DFT results

Within DFT (r2SCAN), Zr3SbO8 in P1, triclinic is found to have a D_calc of 5.73 g/cm³, a decomposition energy (negative if stable) of 43 meV per atom and an E_coh of 6.67 eV atom⁻¹.

Y4Pt2N in Fd-3m, cubic was studied in DFT-PBEsol, where its D_calc equals 9.05 g/cm³ and its decomposition energy (negative if stable) equals 54 meV per atom.

rock-salt MgO was studied in an optimally tuned hybrid (PBE-based), where its offset of the lowest direct gap above the band gap, calculated with the optimally tuned hybrid equals 0.00 eV, its tuned fraction of short-range exact exchange equals 34.4 % and its Wannier spread Ω of the orbital used for tuning equals 0.88 Å².

CuMn3O7 in P-1, triclinic was studied in r2SCAN+U, where its largest local moment equals 2.62 μ_B, its μ_0M equals 0.82 T and its ferromagnetic stabilization energy relative to the lowest competing magnetic order equals 6 meV per magnetic atom.